DFT results

methylated amorphous SiO2 (a model of SiOCH), with 2.8 Si-CH3 and 1.4 OH per nm², (3-aminopropyl)triethoxysilane adsorbed, 1.45 nm² cell by transition-state theory on rev-vdW-DF2//r2SCAN+rVV10 (remark: not checked against measurements; one patch of a glass that a learned potential made; the slab may have a lower form) => Arrhenius activation energy of molecular desorption (250 °C) 1.16 eV, log10 of the rate constant of molecular desorption in s⁻¹ (150 °C) 7.1, log10 of the rate constant of molecular desorption in s⁻¹ (250 °C) 9.7, log10 of the rate constant of molecular desorption in s⁻¹ (350 °C) 11.5, log10 of the rate constant of molecular desorption in s⁻¹ (450 °C) 12.8